Relaxed structures from a DFT study of an O vacancy near the interface of SiO2 on 4H-SiC(1-100)

They can include metastable forms and reference structures, such as a clean host or a free molecule. Learned potentials proposed many of the starting structures, and made any amorphous part.

A periodic cell (C160H8O137Si224), relaxed in HSE06:
529
Lattice="12.3112 10.0772 0 -12.3112 10.0772 0 -0.1149 0.7693 25.09" pbc="T T T"
Si -4.682 5.164 0.188
Si 4.531 5.279 0.186
C -4.54 7.069 0.205
C 7.771 7.073 0.209
C -7.696 7.193 0.163
C 4.612 7.193 0.172
H -9.268 10.028 0.188
H 3.042 10.027 0.188
Si -4.682 15.245 0.194
Si 4.533 15.356 0.183
Si 1.484 5.294 0.33
C 1.496 7.184 0.254
Si 1.485 15.37 0.327
C 1.498 17.26 0.254
Si -1.557 5.144 0.368
C -1.563 7.036 0.376
Si -1.558 15.222 0.37
C -1.562 17.113 0.383
Si 3.032 2.786 1.131
C -3.155 4.54 1.139
Si -9.246 7.761 1.141
Si -6.138 7.769 1.063
Si 3.062 7.761 1.145
Si 6.172 7.77 1.067
Si 3.033 12.862 1.13
C -3.156 14.618 1.141
C -6.231 14.655 1.06
C 6.081 14.653 1.058
Si -0.011 2.648 1.174
Si -3.12 2.696 1.242
C -0.006 4.535 1.189
C 3.039 4.678 1.196
Si -3.092 7.755 1.209
Si -0.026 7.759 1.195
Si 9.22 7.756 1.213
C -9.261 9.63 1.211
C -0.071 9.638 1.21
C 3.05 9.63 1.212
C -6.137 9.654 1.175
C -3.114 9.651 1.197
C 6.175 9.654 1.176
C 9.199 9.652 1.198
Si -0.011 12.725 1.172
Si -6.209 12.769 1.151
Si -3.121 12.773 1.241
Si 6.102 12.768 1.15
C -0.005 14.612 1.187
C 3.041 14.755 1.194
Si -0.024 17.836 1.198
C -0.07 19.715 1.211
C 1.536 2.087 2.041
Si -7.712 10.28 2.033
Si 4.599 10.28 2.034
C -7.756 12.179 2.012
C 1.536 12.164 2.039
C 4.556 12.179 2.012
C -1.563 2.08 2.084
Si -10.805 10.271 2.054
Si -4.641 10.266 2.103
Si -1.583 10.262 2.109
Si 1.505 10.271 2.053
Si 7.671 10.267 2.104
Si 10.729 10.263 2.11
C -4.673 12.162 2.079
C -1.563 12.157 2.083
C 7.638 12.162 2.079
Si -6.195 5.217 2.88
Si -3.127 5.211 2.923
Si 6.115 5.217 2.882
C -6.156 7.116 2.86
C 3.058 7.138 2.93
C 6.155 7.116 2.863
Si -3.127 15.288 2.925
C 3.06 17.215 2.927
Si -0.024 5.2 2.959
Si 3.05 5.251 2.958
C -3.098 7.107 2.958
C -0.021 7.101 2.953
Si -0.023 15.277 2.958
Si 3.051 15.328 2.956
C -3.098 17.184 2.96
C -0.02 17.177 2.954
Si -1.565 2.703 3.843
Si 1.518 2.707 3.823
C -4.663 4.594 3.807
C -1.58 4.591 3.823
C 1.516 4.596 3.85
C 4.59 4.6 3.811
Si -4.643 7.735 3.818
Si -1.559 7.731 3.844
Si 1.517 7.747 3.832
Si 7.669 7.735 3.82
Si -7.702 7.752 3.789
Si 4.609 7.752 3.79
C -10.806 9.634 3.83
C -7.711 9.64 3.812
C 1.505 9.635 3.83
C 4.6 9.64 3.813
Si -7.736 12.787 3.803
Si -4.656 12.783 3.836
Si -1.565 12.78 3.842
Si 1.518 12.783 3.821
Si 4.575 12.787 3.803
Si 7.656 12.783 3.836
C -4.663 14.671 3.808
C -1.58 14.668 3.822
C 1.517 14.673 3.848
C 4.591 14.677 3.81
Si -1.558 17.808 3.845
Si 1.519 17.824 3.831
C -4.638 9.623 3.856
C -1.571 9.62 3.863
C 7.673 9.623 3.857
C 10.741 9.62 3.864
Si -0.026 0.184 4.728
C -0.025 2.081 4.715
Si -9.259 10.261 4.704
Si -6.183 10.264 4.713
Si -3.104 10.259 4.739
Si -0.027 10.261 4.727
Si 3.052 10.261 4.703
Si 6.128 10.264 4.714
Si 9.208 10.259 4.74
C -9.263 12.157 4.704
C -6.196 12.157 4.694
C -3.107 12.156 4.721
C -0.025 12.158 4.713
C 3.049 12.157 4.702
C 6.116 12.157 4.694
C 9.204 12.156 4.722
Si -4.65 5.226 5.589
Si -1.573 5.225 5.6
Si 1.508 5.226 5.622
Si 4.591 5.227 5.587
C -7.71 7.123 5.575
C -4.641 7.117 5.593
C -1.563 7.115 5.615
C 1.513 7.12 5.613
C 4.601 7.123 5.576
C 7.67 7.117 5.594
Si -4.65 15.303 5.59
Si -1.572 15.302 5.6
Si 1.508 15.303 5.62
Si 4.592 15.304 5.585
C -1.562 17.192 5.615
C 1.515 17.197 5.612
Si -0.034 2.707 6.486
C -3.105 4.595 6.484
C -0.042 4.596 6.5
C 3.055 4.596 6.498
Si -6.176 7.745 6.474
Si -3.102 7.743 6.493
Si -0.029 7.742 6.506
Si 3.061 7.741 6.485
Si 6.135 7.745 6.475
C -9.263 9.631 6.482
C -6.179 9.632 6.482
C -3.097 9.631 6.506
C -0.029 9.63 6.5
C 3.049 9.63 6.481
C 6.133 9.632 6.484
C 9.216 9.631 6.508
Si -9.267 12.782 6.473
Si -6.186 12.781 6.46
Si -3.101 12.782 6.493
Si -0.034 12.784 6.484
Si 3.044 12.782 6.471
Si 6.126 12.781 6.46
Si 9.211 12.782 6.494
C -6.189 14.669 6.467
C -3.106 14.672 6.484
C -0.041 14.673 6.498
C 3.055 14.673 6.495
C 6.122 14.669 6.465
Si -3.102 17.82 6.492
Si -0.028 17.819 6.504
Si 3.061 17.819 6.484
C -0.028 19.707 6.501
C -7.722 12.155 7.326
C 4.59 12.154 7.325
C -1.56 2.088 7.397
C 1.498 2.079 7.358
Si -10.803 10.262 7.377
Si -7.721 10.26 7.354
Si -4.639 10.264 7.37
Si -1.559 10.266 7.396
Si 1.508 10.262 7.375
Si 4.591 10.259 7.354
Si 7.673 10.264 7.372
Si 10.753 10.266 7.398
C -4.647 12.157 7.352
C -1.56 12.165 7.394
C 1.498 12.156 7.355
C 7.665 12.157 7.353
C -6.166 7.116 8.243
C 6.144 7.117 8.243
Si -6.188 15.302 8.234
Si 6.123 15.301 8.232
Si -3.102 5.228 8.262
Si -0.05 5.225 8.283
Si 3.054 5.223 8.283
C -3.1 7.12 8.268
C -0.038 7.118 8.289
C 3.062 7.117 8.27
Si -3.102 15.306 8.262
Si -0.05 15.303 8.28
Si 3.055 15.3 8.28
C -3.099 17.198 8.266
C -0.036 17.195 8.287
C 3.063 17.194 8.269
Si 1.487 2.697 9.126
C -4.654 4.594 9.093
C 1.489 4.587 9.148
Si -7.688 7.732 9.14
Si -4.636 7.748 9.149
Si 4.622 7.731 9.14
Si 7.676 7.748 9.147
C -7.714 9.616 9.119
C -4.631 9.633 9.14
C 4.597 9.615 9.119
C 7.683 9.633 9.143
Si -7.717 12.782 9.078
Si -4.647 12.786 9.118
Si 1.487 12.774 9.122
Si 4.594 12.781 9.075
Si 7.665 12.784 9.119
C -4.655 14.673 9.096
C 1.489 14.665 9.145
Si -1.559 2.713 9.185
C -1.584 4.605 9.211
C 4.61 4.594 9.167
Si -1.581 7.747 9.183
Si 1.513 7.742 9.152
C -10.81 9.63 9.155
C -1.554 9.637 9.173
C 1.501 9.629 9.153
C 10.758 9.638 9.175
Si -1.559 12.79 9.181
C -1.584 14.682 9.208
C 4.609 14.671 9.163
Si -1.579 17.826 9.18
Si 1.514 17.82 9.151
C -9.258 12.124 9.907
C 3.053 12.123 9.903
Si -9.25 10.227 10.005
Si 3.06 10.226 10.004
Si -6.182 10.266 9.987
Si -3.095 10.275 10.039
Si 6.13 10.263 9.989
Si 9.219 10.275 10.044
C -6.201 12.149 9.954
C 6.11 12.146 9.952
C -3.115 12.157 10.014
C 9.197 12.157 10.017
C -0.014 2.097 10.107
Si -0.023 10.27 10.08
C -0.015 12.174 10.101
Si -0.023 20.347 10.086
Si -4.662 5.232 10.838
Si -4.663 15.313 10.842
Si 1.481 5.234 10.914
C -7.645 7.113 10.925
C -4.631 7.132 10.931
C 1.517 7.125 10.929
C 4.666 7.114 10.925
C 7.682 7.134 10.926
Si 1.48 15.313 10.911
C 1.518 17.203 10.926
Si 4.649 5.221 10.978
Si -1.596 5.255 11.017
C -1.603 7.149 10.99
Si -1.595 15.335 11.014
Si 4.649 15.297 10.973
C -1.599 17.228 10.984
Si -9.274 12.777 11.603
Si 3.035 12.777 11.598
C 3.034 4.588 11.735
Si -6.242 12.757 11.705
Si 6.068 12.751 11.703
C 3.033 14.665 11.731
C -3.193 4.561 11.779
Si 3.11 7.696 11.768
Si -6.136 7.806 11.825
Si -0.032 7.76 11.806
Si 6.177 7.803 11.822
C -9.236 9.569 11.786
C 3.073 9.568 11.787
C -6.173 9.68 11.751
C -3.093 9.697 11.826
C 6.138 9.677 11.754
C 9.223 9.696 11.833
Si -3.103 12.765 11.784
Si 9.21 12.758 11.79
C -3.192 14.643 11.779
C 6.207 14.624 11.845
Si -0.03 17.839 11.803
Si 3.11 17.773 11.766
Si -0.013 2.749 11.923
C -0.047 4.646 11.924
Si -3.14 7.821 11.867
C -0.021 9.625 11.876
Si -0.014 12.831 11.914
C -6.103 14.63 11.858
C -0.047 14.727 11.92
Si -3.135 17.898 11.859
C -0.019 19.703 11.886
C 1.619 2.053 12.649
Si -7.718 10.281 12.639
Si 4.59 10.28 12.641
C 1.613 12.132 12.639
C -7.794 12.171 12.579
C -4.707 12.201 12.627
C 4.513 12.169 12.578
C 7.602 12.195 12.629
C -1.575 2.082 12.716
Si -10.738 10.224 12.683
Si 1.566 10.227 12.678
Si -4.663 10.335 12.658
Si 7.648 10.327 12.665
C -1.576 12.165 12.702
Si -1.554 10.294 12.777
Si 10.76 10.285 12.802
O -3.62 4.942 13.131
O -3.611 15.012 13.135
O 3.281 6.925 13.221
O 3.277 17.001 13.218
O -0.077 7.098 13.305
O -0.075 17.179 13.302
Si 2.988 5.336 13.438
O 6.393 7.49 13.445
Si 2.982 15.413 13.434
O -5.928 7.509 13.453
O -3.345 7.57 13.497
Si -5.15 14.523 13.526
Si 7.151 14.521 13.506
O -3.331 17.636 13.484
Si 0.081 5.504 13.61
Si 0.078 15.585 13.607
H -1.645 2.48 13.737
H -1.645 12.554 13.727
O 2.13 2.527 13.928
O 2.119 12.607 13.918
O -4.996 12.908 13.867
O 7.312 12.911 13.864
H -7.678 9.832 14.045
H 4.63 9.831 14.047
Si -8.542 12.86 14.112
Si 3.757 12.86 14.107
O 1.564 5.247 14.181
O -10.573 9.725 14.215
O -4.704 9.732 14.173
O 1.716 9.736 14.213
O 7.61 9.712 14.175
O 1.559 15.326 14.18
O 4.008 4.408 14.306
Si -4.657 8.107 14.325
Si 7.668 8.084 14.316
O -1.511 9.829 14.347
O 3.996 14.483 14.306
O 10.809 9.813 14.377
O -5.686 5.118 14.839
O -0.918 5.082 14.804
O -0.926 15.178 14.801
O -5.621 15.185 14.891
O -8.098 12.178 15.48
O 4.183 12.175 15.48
O 2.757 7.767 15.744
Si 1.739 9.032 15.662
O 2.806 17.835 15.743
Si 1.778 19.095 15.662
O -4.657 7.838 15.919
O 7.681 7.78 15.897
Si -1.146 9.442 15.88
Si -1.129 19.467 15.906
O 0.216 8.561 15.96
O 0.257 18.62 15.964
Si -0.971 4.674 16.368
O -7.226 6.426 16.45
O 5.028 6.433 16.39
Si -1.001 14.807 16.373
Si 6.105 15.247 16.363
Si -6.222 15.285 16.384
O -1.294 3.09 16.452
O -1.339 13.23 16.482
O -2.361 8.703 16.61
O -2.314 18.669 16.636
O -10.004 10.116 16.741
O 2.265 10.126 16.746
O -0.826 10.749 16.749
Si -8.311 7.543 16.829
Si 3.966 7.556 16.812
O 11.469 10.683 16.815
Si -8.096 12.931 16.913
Si 4.179 12.941 16.906
O -6.821 13.897 16.958
O 5.471 13.882 16.952
O 2.956 3.846 17.103
O 0.453 4.914 17.137
O -2.176 5.446 17.095
O -7.668 9.038 17.086
O 4.606 9.054 17.064
O 2.938 13.961 17.081
O 0.424 15.044 17.149
O -2.217 15.61 17.058
O -4.88 5.267 17.227
Si -3.811 8.364 17.237
Si 8.556 8.158 17.26
O -4.983 15.509 17.358
Si -0.623 2.026 17.47
Si -0.635 12.148 17.454
O 0.93 2.409 17.699
Si -8.698 10.164 17.71
Si 3.579 10.176 17.703
O 0.915 12.537 17.676
Si 1.53 3.908 17.837
Si 1.516 14.033 17.825
O -8.1 11.658 17.919
O 4.162 11.674 17.919
Si -3.517 5.53 17.996
O 7.807 9.436 18.023
O -4.532 9.65 17.966
Si -3.54 15.803 17.991
O 3.273 7.13 18.216
O 3.274 17.202 18.22
O -3.643 7.139 18.322
O -1.271 2.152 18.936
O -1.268 12.215 18.926
O -3.448 4.352 19.128
O -3.444 14.574 19.123
O -9.103 9.617 19.181
O 3.195 9.622 19.176
O 1.799 4.314 19.375
O 1.806 14.417 19.365
Si -4.296 10.249 19.492
Si 8.033 10.153 19.503
Si -8.957 8.041 19.555
Si 3.339 8.047 19.551
O -2.733 9.82 19.642
O 9.608 9.768 19.644
O 7.899 11.829 19.749
O -4.408 11.922 19.737
O -7.479 7.801 20.147
O 4.812 7.808 20.16
Si 8.538 13.315 20.294
Si -3.754 13.412 20.258
O -0.608 8.212 20.366
O -0.592 18.262 20.366
Si -1.04 2.184 20.537
O 2.084 7.653 20.458
O 7.019 9.322 20.509
O -5.303 9.363 20.471
Si -1.042 12.278 20.526
O 2.105 17.72 20.471
Si -1.65 9.41 20.764
Si -1.616 19.47 20.773
Si 1.198 4.36 20.873
Si 1.215 14.431 20.868
O 0.17 3.124 21.03
O 0.405 5.773 21.038
O -2.408 12.961 21.044
O 0.198 13.185 21.009
O -2.431 2.794 21.087
Si 0.619 7.38 21.068
Si -6.191 8.102 21.069
Si 6.098 8.083 21.088
O 11.539 10.749 21.06
O -0.817 10.769 21.078
O 0.418 15.839 21.053
Si 0.639 17.443 21.077
O -5.367 6.709 21.248
O 6.931 6.697 21.241
O -4.541 14.292 21.412
O 7.768 14.268 21.41
O 2.437 14.234 21.948
O 2.423 4.163 21.952
O -2.635 8.974 21.959
O 9.704 8.986 21.972
Si -4.515 5.653 22.156
Si -4.517 15.741 22.163
O -3.073 6.423 22.357
O -3.078 16.521 22.351
O -6.82 8.37 22.528
O 0.638 7.904 22.583
O 5.482 8.341 22.55
O 0.643 17.982 22.586
Si -2.935 7.886 23.079
O -9.369 8.983 23.141
O 2.938 8.983 23.144
Si -2.929 17.974 23.086
Si 2.737 4.516 23.501
Si 2.743 14.591 23.499
Si -7.83 8.94 23.626
Si 4.474 8.935 23.638
O -4.996 5.47 23.711
Si 1.409 8.796 23.664
O -11.544 10.305 23.707
O 0.764 10.304 23.705
O -4.994 15.557 23.715
Si 1.414 18.876 23.666
O 4.086 5.426 23.766
O -7.34 10.502 23.761
O 4.976 10.495 23.758
O 4.091 15.5 23.764
O 1.454 5.426 23.923
O -4.304 8.235 23.923
O 8.011 8.243 23.928
O -1.817 10.946 23.917
O 10.497 10.947 23.918
O -4.66 10.977 23.883
O 7.653 10.978 23.883
O 1.459 15.5 23.919
H -1.619 5.497 24.048
H -1.625 15.579 24.047
O -1.662 8.109 24.061
O -1.656 18.188 24.07
Si -0.326 1.038 24.587
O 2.857 3.271 24.575
Si -0.329 11.114 24.585
Si -6.133 11.198 24.575
Si 6.179 11.195 24.575
Si -3.239 11.284 24.624
Si 9.074 11.284 24.625
O 2.86 13.346 24.574
O -0.09 2.654 24.787
O -0.092 12.73 24.785
O -6.345 12.804 24.764
O 5.965 12.801 24.764
O -3.228 12.904 24.832
O 9.085 12.904 24.833
